First-principles data

* an antiparallel bilayer of WSi2N4 in AbBcBbA AcCbCcA stacking, sites lettered from the bottom, anions in capitals: HSE06-D3(BJ) on r2SCAN+rVV10 geometries (remark: not checked against measurements; sensitive to the layer spacing, which this method didn't relax) energy relative to AbBcBbA BaAcAaB stacking 118.96 meV per unit cell
* an antiparallel bilayer of MoSi2N4 with its upper layer shifted 7/12 of the cell's long diagonal from AbBcBbA AcCbCcA stacking, sites lettered from the bottom, anions in capitals, AbBcBbA BaAcAaB is at 1/3: r2SCAN+rVV10 (remark: not checked against measurements) energy relative to AbBcBbA BaAcAaB stacking 40.03 meV per unit cell, interlayer separation measured between the facing planes of atoms 3.119 Å